First-principles data

intermetallic VFe5 (P4/mmm) / r2SCAN / interband part of Im ε(ω) at a photon energy of 3 eV 22 / interband part of Im ε(ω) at a photon energy of 5 eV 6.4
yttrium iridium silicide (YIr3Si2) (P6/mmm) / r2SCAN / interband part of Im ε(ω) at a photon energy of 3 eV 7.4 / interband part of Im ε(ω) at a photon energy of 5 eV 7.3
intermetallic V12Rh3Ir (Pmmm) / r2SCAN / interband part of Im ε(ω) at a photon energy of 3 eV 17 / interband part of Im ε(ω) at a photon energy of 5 eV 9.9
SrPdBi (I41md) / r²SCAN+rVV10 / interband part of Im ε(ω) at a photon energy of 3 eV 8.4 / interband part of Im ε(ω) at a photon energy of 5 eV 5.4
intermetallic YZr2Sn (Cmcm) / r2SCAN / interband part of Im ε(ω) at a photon energy of 3 eV 14 / interband part of Im ε(ω) at a photon energy of 5 eV 8.5
scandium germanide (Sc3Ge2) (P4/mbm) / r2SCAN / interband part of Im ε(ω) at a photon energy of 0.5 eV 28 / interband part of Im ε(ω) at a photon energy of 0.75 eV 27 / interband part of Im ε(ω) at a photon energy of 1 eV 24 / interband part of Im ε(ω) at a photon energy of 1.25 eV 20 / interband part of Im ε(ω) at a photon energy of 1.5 eV 13 / interband part of Im ε(ω) at a photon energy of 2 eV 18
Bi3O3S (R-3) / r2SCAN / interband part of Im ε(ω) at a photon energy of 3 eV 3.7 / interband part of Im ε(ω) at a photon energy of 5 eV 9.0
Ba3Ge4Si2 (C2/m) / r2SCAN / interband part of Im ε(ω) at a photon energy of 3 eV 16 / interband part of Im ε(ω) at a photon energy of 5 eV 8.4
intermetallic BaRh (Pnma) / r2SCAN / interband part of Im ε(ω) at a photon energy of 0.5 eV 50 / interband part of Im ε(ω) at a photon energy of 0.75 eV 23 / interband part of Im ε(ω) at a photon energy of 1 eV 11 / interband part of Im ε(ω) at a photon energy of 1.25 eV 14 / interband part of Im ε(ω) at a photon energy of 1.5 eV 19 / interband part of Im ε(ω) at a photon energy of 2 eV 19
NdMnGeH (P4/nmm) / r2SCAN / interband part of Im ε(ω) at a photon energy of 3 eV 11 / interband part of Im ε(ω) at a photon energy of 5 eV 8.7
La4As3O4 (Amm2) / r2SCAN / interband part of Im ε(ω) at a photon energy of 3 eV 4.9 / interband part of Im ε(ω) at a photon energy of 5 eV 5.4
intermetallic HfZrMoZn (P4mm) / r2SCAN / interband part of Im ε(ω) at a photon energy of 3 eV 24 / interband part of Im ε(ω) at a photon energy of 5 eV 10
intermetallic Sc4Ni2PtCu (R-3m) / r2SCAN / interband part of Im ε(ω) at a photon energy of 3 eV 7.6 / interband part of Im ε(ω) at a photon energy of 5 eV 9.5
intermetallic Ta6VAl (Pm-3) / r2SCAN / interband part of Im ε(ω) at a photon energy of 0.5 eV 102 / interband part of Im ε(ω) at a photon energy of 0.75 eV 71 / interband part of Im ε(ω) at a photon energy of 1 eV 61 / interband part of Im ε(ω) at a photon energy of 1.25 eV 48 / interband part of Im ε(ω) at a photon energy of 1.5 eV 40 / interband part of Im ε(ω) at a photon energy of 2 eV 27
Hf6BSb2 (P-62m) / r2SCAN / interband part of Im ε(ω) at a photon energy of 0.5 eV 38 / interband part of Im ε(ω) at a photon energy of 0.75 eV 28 / interband part of Im ε(ω) at a photon energy of 1 eV 27 / interband part of Im ε(ω) at a photon energy of 1.25 eV 31 / interband part of Im ε(ω) at a photon energy of 1.5 eV 34 / interband part of Im ε(ω) at a photon energy of 2 eV 24
TiCrRhAl (F-43m) / r2SCAN / interband part of Im ε(ω) at a photon energy of 0.5 eV 35 / interband part of Im ε(ω) at a photon energy of 0.75 eV 19 / interband part of Im ε(ω) at a photon energy of 1 eV 19 / interband part of Im ε(ω) at a photon energy of 1.25 eV 23 / interband part of Im ε(ω) at a photon energy of 1.5 eV 26 / interband part of Im ε(ω) at a photon energy of 2 eV 29
HfRhAu (I4mm) / r2SCAN / interband part of Im ε(ω) at a photon energy of 3 eV 16 / interband part of Im ε(ω) at a photon energy of 5 eV 14
Sc5PdZn4 (P4/mmm) / r2SCAN / interband part of Im ε(ω) at a photon energy of 3 eV 10 / interband part of Im ε(ω) at a photon energy of 5 eV 9.5
PrBi (Fm-3m) / r²SCAN+rVV10 / interband part of Im ε(ω) at a photon energy of 0.5 eV 4.3 / interband part of Im ε(ω) at a photon energy of 0.75 eV 13 / interband part of Im ε(ω) at a photon energy of 1 eV 17 / interband part of Im ε(ω) at a photon energy of 1.25 eV 14 / interband part of Im ε(ω) at a photon energy of 1.5 eV 13 / interband part of Im ε(ω) at a photon energy of 2 eV 12
barium tin germanide (Ba2Sn3Ge) (Pmm2) / r2SCAN / interband part of Im ε(ω) at a photon energy of 0.5 eV 28 / interband part of Im ε(ω) at a photon energy of 0.75 eV 42 / interband part of Im ε(ω) at a photon energy of 1 eV 25 / interband part of Im ε(ω) at a photon energy of 1.25 eV 14 / interband part of Im ε(ω) at a photon energy of 1.5 eV 12 / interband part of Im ε(ω) at a photon energy of 2 eV 13
CaY3Ag4 (P4/mmm) / r2SCAN / interband part of Im ε(ω) at a photon energy of 0.5 eV 86 / interband part of Im ε(ω) at a photon energy of 0.75 eV 47 / interband part of Im ε(ω) at a photon energy of 1 eV 18 / interband part of Im ε(ω) at a photon energy of 1.25 eV 8.7 / interband part of Im ε(ω) at a photon energy of 1.5 eV 6.7 / interband part of Im ε(ω) at a photon energy of 2 eV 4.7
zirconium rhodium silicide (ZrRh3Si2) (C2/m) / r2SCAN / interband part of Im ε(ω) at a photon energy of 0.5 eV 59 / interband part of Im ε(ω) at a photon energy of 0.75 eV 40 / interband part of Im ε(ω) at a photon energy of 1 eV 30 / interband part of Im ε(ω) at a photon energy of 1.25 eV 27 / interband part of Im ε(ω) at a photon energy of 1.5 eV 27 / interband part of Im ε(ω) at a photon energy of 2 eV 23
iron diboride (P6_3/mmc) / r2SCAN / interband part of Im ε(ω) at a photon energy of 3 eV 19 / interband part of Im ε(ω) at a photon energy of 5 eV 8.8
Ca2Rh5SnSi2 (P4/mbm) / r2SCAN / interband part of Im ε(ω) at a photon energy of 0.5 eV 30 / interband part of Im ε(ω) at a photon energy of 0.75 eV 34 / interband part of Im ε(ω) at a photon energy of 1 eV 38 / interband part of Im ε(ω) at a photon energy of 1.25 eV 25 / interband part of Im ε(ω) at a photon energy of 1.5 eV 26 / interband part of Im ε(ω) at a photon energy of 2 eV 19
lanthanum aluminum bromide (La10Al5Br4) (I4/mcm) / r²SCAN+rVV10 / interband part of Im ε(ω) at a photon energy of 0.5 eV 41 / interband part of Im ε(ω) at a photon energy of 0.75 eV 40 / interband part of Im ε(ω) at a photon energy of 1 eV 28 / interband part of Im ε(ω) at a photon energy of 1.25 eV 23 / interband part of Im ε(ω) at a photon energy of 1.5 eV 21 / interband part of Im ε(ω) at a photon energy of 2 eV 17
NbPdAl (I4mm) / r2SCAN / interband part of Im ε(ω) at a photon energy of 3 eV 19 / interband part of Im ε(ω) at a photon energy of 5 eV 10
LaCo2GeB (I4mm) / r2SCAN / interband part of Im ε(ω) at a photon energy of 0.5 eV 48 / interband part of Im ε(ω) at a photon energy of 0.75 eV 38 / interband part of Im ε(ω) at a photon energy of 1 eV 28 / interband part of Im ε(ω) at a photon energy of 1.25 eV 19 / interband part of Im ε(ω) at a photon energy of 1.5 eV 20 / interband part of Im ε(ω) at a photon energy of 2 eV 16
ThNiSiH (P3m1) / r2SCAN / interband part of Im ε(ω) at a photon energy of 0.5 eV 46 / interband part of Im ε(ω) at a photon energy of 0.75 eV 40 / interband part of Im ε(ω) at a photon energy of 1 eV 20 / interband part of Im ε(ω) at a photon energy of 1.25 eV 12 / interband part of Im ε(ω) at a photon energy of 1.5 eV 8.0 / interband part of Im ε(ω) at a photon energy of 2 eV 12
scandium titanium zinc carbide (Sc2TiZnC) (P4/mmm) / r2SCAN / interband part of Im ε(ω) at a photon energy of 0.5 eV 36 / interband part of Im ε(ω) at a photon energy of 0.75 eV 24 / interband part of Im ε(ω) at a photon energy of 1 eV 19 / interband part of Im ε(ω) at a photon energy of 1.25 eV 15 / interband part of Im ε(ω) at a photon energy of 1.5 eV 18 / interband part of Im ε(ω) at a photon energy of 2 eV 16
platinum copper germanide (Pt2Cu5Ge) (Pbam) / r2SCAN / interband part of Im ε(ω) at a photon energy of 0.5 eV 119 / interband part of Im ε(ω) at a photon energy of 0.75 eV 67 / interband part of Im ε(ω) at a photon energy of 1 eV 37 / interband part of Im ε(ω) at a photon energy of 1.25 eV 30 / interband part of Im ε(ω) at a photon energy of 1.5 eV 23 / interband part of Im ε(ω) at a photon energy of 2 eV 15
intermetallic Ba2RhPdZn6 (Fm-3m) / r2SCAN / interband part of Im ε(ω) at a photon energy of 3 eV 12 / interband part of Im ε(ω) at a photon energy of 5 eV 5.7
Ag5AuIn2 (Pbam) / r2SCAN / interband part of Im ε(ω) at a photon energy of 3 eV 4.4 / interband part of Im ε(ω) at a photon energy of 5 eV 3.6